Calculated properties

HSE06 on r2SCAN geometries predicts that an O atom (bonded to 4 Zn at 1.94 to 2.01 Å) in amorphous In-Zn mixed oxide with a molar In-to-Zn ratio of 2:1 (defect-free, quenched sample 3) (remark: such values missed their lab check; a learned potential made the glass) has an oxygen-17 quadrupolar coupling C_Q of -2.17 MHz. HSE06 gives a technetium substitutional on zirconium (TcZr) in monoclinic ZrO$_{2}$ (P2$_{1}$/c) (charge 0, spin 3/2, about C1 symmetry, nucleus: Tc with 6 O at 1.94 to 2.16 Å, part of the defect and with the most spin) (remark: not checked against measurements) a quadrupole coupling constant C$_{Q}$ of ⁹⁹Tc of -11.7 MHz and an asymmetry of the EFG tensor of 0.31. r2SCAN-D4/SMD//B3LYP-D4 gives aqueous Sc-O scission with H$_{2}$O$_{2}$ as the etching species (no O-O cleavage, ScCl$_{2}$(H$_{2}$O)-OSc(OH)$_{2}$(H$_{2}$O) cluster for Sc$_{2}$O$_{3}$) (3 further explicit waters, etchant at 1 mol/L, a path on which the metal first binds the new group) (remark: this method missed its lab check; the change with temperature is unreliable; the metal has fewer neighbors than in many solids, so may react far more easily than its film; the metal may hold too few waters; ωB97M-V's barriers on metals are below measured ones; forms with a further bridge, which can be much lower, were left out) a common logarithm of the transition-state theory (TST) rate per bond per second in 1 molar etchant at 80 °C of 6.2. rev-vdW-DF2 gives CHOH on CH$_{2}$CHCH$_{2}$-precovered Ir(211) (1.8 CH$_{2}$CHCH$_{2}$/nm²) (1.09 nm² cell) a net adsorbate charge (Bader partitioning of the electron density) of -0.15 e, a ΔΦ (after minus before adsorption) of 0.20 eV and a largest harmonic frequency of the adsorbed species of 3322 cm⁻¹. PBEsol on HSE06 geometries predicts that an O vacancy (charge 0; 6.2 Å into the amorphous SiO2 from the interface; nearest its centre are Si at 1.4 Å, Si at 1.4 Å and O at 2.3 Å) in a stack of monoclinic HfO$_{2}$(001)/amorphous SiO$_{2}$ stack (remark: atoms' shifts narrowly missed their lab check; one small model of the interface) has a defect-induced ΔE$_{B}$(Si 2p) (initial state, one atom 3.3 Å from the defect center, higher of 2 distinct values there) of -0.02 eV, a change in initial-state O 1s binding energy caused by the defect at one atom 3.5 Å from its centre of 0.03 eV, a change in initial-state Si 2p binding energy caused by the defect at one atom 3.6 Å from its centre of 0.00 eV, a change in initial-state O 1s binding energy caused by the defect at one atom 3.7 Å from its centre of -0.02 eV, a change in initial-state Si 2p binding energy caused by the defect at one atom 3.7 Å from its centre of 0.06 eV and a change in initial-state O 1s binding energy caused by the defect at one atom 3.8 Å from its centre of 0.06 eV. PBEsol ΔSCF on r2SCAN+rVV10 geometries predicts that a Br atom (bonded to Br, and to Hf of the surface) of intact adsorbed Br2 on hydroxylated monoclinic HfO$_{2}$($\bar{1}$11) surface (2.3 terminal OH/nm², 2.3 bridging OH/nm²) (coverage 0.76 per nm²) (remark: not checked against measurements; less sure, as electrons probably drifted into a level that the hole pulls down) has a Br 3d5/2 core-level shift (CLS) from Br bonded to Br in the free Br$_{2}$ molecule of -2.08 eV. B2GP-PLYP-D3(BJ)//ωB97X-D3(BJ) predicts that the gas-phase ion-pair formation e⁻ + V(NtBu)I3 → VI3⁻ + NtBu⁺ (rearranged) + e⁻ (remark: not checked against measurements; the double hybrid and the other functionals disagree) has a 0 K thermochemical limit for the reaction of 8.47 eV. r2SCAN predicts that hexagonal TaN (P$\bar{6}$2m) (ε-phase structure, in shear on (01-10) along [0001], other stresses relaxed) (remark: past the first instability in r2SCAN) has a normal strain ε$_{n}$ across the shear plane at γ = 21% of 3.1 %, a normal strain ε$_{n}$ across the shear plane at γ = 24.5% of 4.2 %, a normal strain ε$_{n}$ across the shear plane at γ = 28% of 5.3 % and a normal strain ε$_{n}$ across the shear plane at γ = 31.5% of 6.5 %. PBEsol on r2SCAN geometries gives Ge_i in amorphous Ta$_{50}$N$_{32}$O$_{18}$ (relaxed from the largest voids, mean over sites) (remark: not checked against measurements; a learned potential made the glass) a dissolution energy relative to bulk Ge of 0.57 eV. HSE06 on r2SCAN+rVV10 geometries gives an In$_{2}$SeTe bilayer of GaSe-type layers in AbbA BaaB stacking, the lower layer Te-In-In-Se and the upper Se-In-In-Te from the bottom (sites lettered from the bottom, anions in capitals) (remark: not checked against measurements) a theoretical energy band gap of 1.6 eV. r2SCAN+rVV10 gives one H2O molecule in ZnSnO$_{3}$ glass (remark: not checked against measurements; a learned potential made the glass; for the intact gas, which may also react with the glass; may be too low, as a cell with no path isn't counted; in some cells the energy may include a settling of the glass, or a lower site may be missing) a barrier to diffusion (highest point of the easiest path through the glass, relative to the lowest site, median from one cell) of 3.14 eV and a barrier to diffusion with zero-point energy (highest point of the easiest path through the glass, relative to the lowest site, median from one cell) of 3.09 eV. r2SCAN predicts that an interstitial hydrogen atom paired with a sulfur-site vacancy ($\mathrm{H_{i}}$–$\mathrm{V_{S}}$) in 2H-MoS$_{2}$ (P6$_{3}$/mmc) (2H polytype, at the measured lattice, charge -1, C3v symmetry, local vibrational mode: the 2nd highest of 2, 2-fold degenerate) has a harmonic vibrational frequency of 542 cm⁻¹ and a harmonic mode frequency computed with fewer finite displacements for comparison across exchange-correlation functionals of 547 cm⁻¹. PBEsol gives a manganese substitutional on gallium (MnGa) in rhombohedral ZnInGaO$_{4}$ (R3m) (ordered model, neutral, 4 unpaired electrons) a Mn–O distance to the 2 nearest O neighbors of 1.91 Å, a Mn–O bond-stretching stiffness for each of the 2 O atoms closest to Mn of 7.0 eV/Å², a Mn–O distance (3rd to 5th nearest O atoms) of 1.96 Å and a Mn–O stretching force constant for the 3rd to 5th nearest O atoms of 4.7 eV/Å². r2SCAN predicts that an O atom (neighbours Ga at 1.83 Å (which has 4 O), Ga at 1.89 Å (5 O), Ga at 2.14 Å (5 O); 1.59 Å from the defect) at an O vacancy (charge +2; the missing O was bonded to 3 Ga; nearest metals Ga at 1.4 Å, Ga at 2.0 Å, Ga at 2.3 Å, Ga at 2.7 Å and Ga at 3.3 Å) in amorphous Ga2O3 (remark: such values missed their lab check; a learned potential made the glass) has an oxygen-17 quadrupolar coupling C_Q of 6.23 MHz and an asymmetry η$_{Q}$ of the quadrupole coupling tensor of 0.56. optB88-vdW//rev-vdW-DF2 predicts that Si$_{3}$H$_{8}$* → SiH$_{3}$SiHSiH$_{3}$* + H* on the Ni-terminated (100) surface of δ-Ni$_{2}$Si (b < a < c setting) with 2.9 CH$_{2}$CHCH$_{2}$/nm² preadsorbed (1.05 nm² cell) (remark: the same calculation in rev-vdW-DF2 missed its lab check on clean surfaces' barriers; the layer rearranges into a higher form than its reference, and a lower one may exist; an adsorbate has partly split; it may split as it lands) has an energy barrier for the surface reaction from the adsorbed initial state of 0.25 eV. ωB97X-D3(BJ) gives the gas-phase adduct of Hf(OH)$_{2}$F$_{2}$ with H$_{2}$O preceding protonolysis to Hf(OH)$_{3}$F and HF (singlet) a Hf-F internuclear distance for the bond broken in going from reactants to products of 1.95 Å, a hafnium-fluorine bond order from Mayer analysis for the bond that the reaction breaks of 0.89, a H-O internuclear distance for the bond broken in going from reactants to products of 0.97 Å, a hydrogen-oxygen bond order from Mayer analysis for the bond that the reaction breaks of 0.96, a separation of the hafnium and oxygen atoms between which the reaction forms a bond of 2.38 Å and a Mayer bond order of the Hf–O bond formed in the reaction of 0.31. HSE06 gives Pt migration by the interstitial mechanism in zinc-blende InP (F-43m) (path: the lowest for long-range travel, charge 0) (remark: the same calculation in r2SCAN missed its lab check) a migration volume (positive if pressure raises the barrier) of -2.5 Å³, a strain derivative of the migration barrier for biaxial strain in the (001) plane (tensile positive), minimum over orientations of 8 meV/%, a dE_m/dε for in-plane biaxial strain, (001) plane (ε > 0 in tension, max. over orientations) of 11 meV/%, a minimum strain derivative of the migration barrier over orientations, uniaxial stress along [110] (tensile strain positive) of -26 meV/% and a max. dE_m/dε over orientations (uniaxial stress ∥ [110], tensile ε > 0) of 34 meV/%. r2SCAN-D4/SMD//B3LYP-D4 with no outer waters predicts that the aqueous conversion of [BaF(H2O)7]⁺ (distorted dodecahedral, singlet) to [BaF(H2O)6]⁺ (pentagonal bipyramidal, singlet) (balanced by liquid water) (remark: not checked against measurements) has a Gibbs energy change under standard-state conditions at 25 °C of -4.5 kJ mol⁻¹. PBEsol on r2SCAN geometries predicts that rhenium interstitial migration in trigonal W$_{2}$C (P$\bar{3}$1m) (remark: not checked against measurements) has a migration barrier within the (001) plane of 0.61 eV, a migration energy for three-dimensional diffusion of 1.66 eV and a dissolution energy of Re at the rate-limiting saddle point (reference: bulk rhenium) of 6.80 eV. r2SCAN gives H at an interstitial site in amorphous In-Ge oxide (In:Ge = 5:1 at. ratio) (charge -1, with H bonded to In at 1.70 Å, and 2.52 Å from the nearest O) (remark: a learned potential made the glass; this method's wavenumbers just missed their lab check) a harmonic ν$_{max}$ of H of 1832 cm⁻¹ and a net charge on H by Bader partitioning of -0.34 e. HSE06-D3(BJ)//r2SCAN+rVV10 predicts that the reaction H* → H(g) (desorption of a radical) at a surface In atom at the trench's edge on β2(2×4) reconstruction of otherwise bare InAs(001) (a neighbouring As bears nothing, 2.96 nm² cell) (remark: not checked against measurements) has an energy of desorption of 1.53 eV. ωB97M-V/SMD//B3LYP-D4 predicts that the cleavage of the Si–N bond of the silicon nitride cluster model Si(NH$_{2}$)$_{3}$-NH$_{2}$ by HF in aqueous solution (1 further explicit water, etchant at 1 mol/L, an alternative to the lowest path found, associative path) (remark: this method missed its lab check; ωB97M-V's Si-N barriers are far below those from measured etch rates) has an activation free energy at 25 °C (largest rise from the reactants or any earlier minimum) of 15.9 kJ mol⁻¹. PW6B95-D3(BJ)//ωB97X-D3(BJ) predicts that GaF$_{3}$ + GeH$_{4}$ → GaHF$_{2}$ + GeH$_{3}$F (gas-phase ligand exchange) (remark: not checked against measurements) has a Δ$_{r}$H(298 K) of -3.1 kJ mol⁻¹. RPBE predicts that Mo/Cu(111) (single adatom, B step, triangular microfacet) (remark: the adatom is metastable, as it's lower once it enters or rearranges the surface) has an energy change for attachment to the step from the lower terrace, relative to the terrace site of -0.723 eV.